{"formula": "monoclinic TiGe2O6", "sg": "C2", "case": "(001) facet, d_slab = 11.6 Å", "xc": "r2SCAN meta-GGA", "remark": "doubtful: the cells may differ in a second way, such as a distortion that only some of them made, so their differences needn't come from the stated change", "electron affinity χ [eV]": 4.80}
{"formula": "triclinic Bi2Sb2Se3Te3", "sg": "P-1", "case": "neutral antisite Bi on the Te sublattice (3-fold site), 30-atom cell, chemical potentials of the pure elements", "xc": "BLYP+D3(BJ)", "remark": "doubtful: it includes the strain energy of another functional's geometry", "ΔEf [eV]": 0.59}
{"formula": "ZrFe6SiGe5", "sg": "P-6m2", "xc": "TPSS", "magnetization M [Bohr magnetons per atom]": 0.65}
{"formula": "orthorhombic Mn2AsPO8", "sg": "Amm2", "xc": "DFT (PBE)", "density of states within about 0.4 eV of the Fermi energy [states/eV per atom]": 0.138, "maximum spin magnetic moment on a single atom [Bohr magnetons]": 3.660}
{"formula": "rhombohedral Al2Ga2PdGe", "sg": "R3m", "case": "(11-20) facet, d_slab = 4.3 Å", "xc": "DFT (PBE)", "electron work function [eV]": 4.36}
{"formula": "orthorhombic ordered Nb0.5Ta0.5", "sg": "Cmmm", "case": "(100) facet, d_slab = 6.5 Å", "xc": "DFT (PBEsol)", "density of states within about 0.2 eV of the Fermi energy [states/eV per atom]": 1.444}
{"formula": "monoclinic SnGe2O6", "sg": "C2/c", "case": "(001) facet, d_slab = 10.6 Å", "xc": "r2SCAN meta-GGA", "electron affinity χ [eV]": 5.68}
{"formula": "hexagonal MoTaS4", "sg": "P-6m2", "case": "neutral Mo vacancy, (0001) biaxial strain ε = +1%, 24-atom cell, relative to the pure elements", "xc": "PBE+D3(BJ)", "ΔEf [eV]": 6.76}